compound  system  method  remark  result
Si(001)-2x1 with a chemisorbed H layer  band of the wag of GeH2 bonded to two Si (mixed with the twist of GeH2 bonded to two Si; one mode per cell) at the reacting site before the step H* + H* → H2(g) (with both atoms from the first of two neighbouring top atoms that aren't dimerised (SiH-H and GeH-H); each site atom also has an outer H), in-plane cell area of 2.4 nm²  DFT (PBEsol)  not checked against measurements; rough, from few k-points  integrated IR absorption intensity per cell, summed over both in-plane polarisations 390 km/mol
bare α-Al2O3(0001)  band of the Al-N stretch of N bonded to Al and two C (mixed with the motion of the slab's own bonds; one mode per cell) at the reacting site after the step SiMe3(NMe2) → SiMe3* + NMe2*, 1.4 nm² cell  r2SCAN+rVV10  not checked against measurements; the product may have lower forms  infrared intensity I_⊥ (per cell, field perpendicular to the surface plane) 9.9 km/mol